the reaction Si2H6* → SiH3SiH2* + H* on Ni/Si-terminated NiSi(111) precovered with 1.9 (EtCp) per nm², 1.54 nm² cell | optB88-vdW//rev-vdW-DF2 (remark: the same calculation in rev-vdW-DF2 missed its lab check on clean surfaces' barriers; it binds differently on the clean surface; the clean surface's cell may differ in width; the clean surface's value is doubtful) | ETS(covered) − ETS(clean), both relative to the gas phase 0.00 eV
formation of RuH(CH2CHCHCH2)Br(CO)2 from Ru(CH2CHCHCH2)(CO)2 and HBr by gas-phase oxidative addition | ωB97M-V//ωB97X-D3(BJ) (remark: this method missed its lab check on transition metals' reaction enthalpies; a species has a lower, rearranged form) | molar reaction enthalpy ΔrH at T = 298 K -123.7 kJ/mol | reaction Gibbs energy ΔrG at 100 °C and 1 bar -69.3 kJ/mol | reaction Gibbs energy ΔrG at 200 °C and 1 bar -54.6 kJ/mol | reaction Gibbs energy ΔrG at 300 °C and 1 bar -40.0 kJ/mol | reaction Gibbs energy ΔrG at 400 °C and 1 bar -25.5 kJ/mol
monoclinic HfO2 [P21/c], N on O's site next to Ti on Hf's site, charge 0, spin 1/2, on the O site with 3 Hf at a mean 2.08 Å, about C1 symmetry | DFT-HSE06 (remark: this charge is never the stable one) | total hafnium spin population 0.00 electrons | total nitrogen spin population 0.85 electrons | total oxygen spin population 0.18 electrons | total titanium spin population -0.03 electrons
a Si vacancy with added 3 H near the interface of HfO2 on Si(001), 3.1 Å into the Si from interface 1, the upper (001) face of Si against HfO2 | HISS (remark: one site in one model; includes a wider rearrangement of the stack; the carrier is trapped on other atoms nearby; not checked against measurements) | binding energy of 3 H relative to free atoms (positive = bound), in charge state +1 before and after 8.22 eV
zinc-blende GaP [F-43m], Cd on Ga's site next to a vacancy of Ga, in its lowest form at each charge | DFT-HSE06 (remark: not checked against measurements) | hydrostatic strain-induced shift in formation energy for charge state q = -2 at ΔV/V = -1.5%, with EF at the valence band maximum -105 meV | hydrostatic strain-induced shift in formation energy for charge state q = -2 at ΔV/V = +1.5%, with EF at the valence band maximum 83 meV | ΔEf at -2% biaxial strain in the (001) plane, lowest-energy defect orientation, q = -2, EF = E_VBM -630 meV | ΔEf at +2% biaxial strain in the (001) plane, lowest-energy defect orientation, q = -2, EF = E_VBM -306 meV | formation energy at -1% strain under [110] uniaxial stress relative to the unstrained crystal, charge state -2, energetically most favourable orientation, Fermi level at the valence band maximum -347 meV | formation energy at +1% strain under [110] uniaxial stress relative to the unstrained crystal, charge state -2, energetically most favourable orientation, Fermi level at the valence band maximum -97 meV
a bilayer of ZrSSe (Se-Zr-S from the bottom) on PtSe2 midway between AbC AbC and AbC BcA stacking, sites lettered from the bottom, anions in capitals, strained to a common lattice | rev-vdW-DF2 (remark: not checked against measurements; sensitive to the choice of valence shells) | ΔE relative to AbC AbC stacking 38.68 meV per unit cell | van der Waals gap (distance between facing atomic planes) 3.103 Å
extra W atom at an interstitial site inside free-standing monolayer WSi2N4 | dielectric-dependent range-separated hybrid r²SCAN (remark: the same atoms are lower as another defect; such values missed their lab check) | (+/0) level relative to the valence band maximum 0.86 eV | (+/0) level's depth below the conduction band minimum 2.40 eV | CTL (+1/0) w.r.t. vacuum -4.93 eV | (0/-) level relative to the valence band maximum 2.56 eV | (0/-) level's depth below the conduction band minimum 0.70 eV | CTL (0/-1) w.r.t. vacuum -3.23 eV
amorphous oxide with a metal composition of In:Ga:Zn = 1:1:4, O atom (bonded to 4 Zn at 1.92 to 2.13 Å), melt-quench model no. 5, without defects | LAK on r²SCAN geometries (remark: such values missed their lab check; a learned potential made the glass) | ¹⁷O quadrupole coupling constant (C_Q) 2.07 MHz